Calculations on Mn on the Al site in wurtzite aluminum nitride (charge 0, spin 2, about C3v symmetry, nucleus: Al with 4 N at 1.89 to 1.92 Å, 4.93 Å from the atom with the most spin) with PBEsol on HSE06 geometries (remark: the isotropic part lacks core polarization) yield a ²⁷Al isotropic hyperfine coupling constant of 0.19 MHz and a ²⁷Al dipolar hyperfine coupling b (A∥ = a_iso + 2b) of 0.14 MHz.
Calculations on C on the Al site neighboring Si on the Al site in alpha-alumina (charge +1, spin 1/2, about C3 symmetry, nucleus: Al with 6 O at 1.80 to 2.14 Å, 3.12 Å from the atom with the most spin, mean of 3 alike) with DD-PBE0 on HSE06 geometries (remark: the isotropic part lacks core polarization) yield a ²⁷Al isotropic hyperfine coupling constant of 14.5 MHz and a ²⁷Al dipolar hyperfine coupling b (A∥ = a_iso + 2b) of 1.44 MHz.